{"compound": "YAuAgIn", "space_group": "F-43m", "method": "revTPSS", "volume [Å³/atom]": 20.4}
{"compound": "NbMo2C2N", "space_group": "Amm2", "method": "PET-OMat-S (machine-learned potential)", "volume [Å³/atom]": 10.7}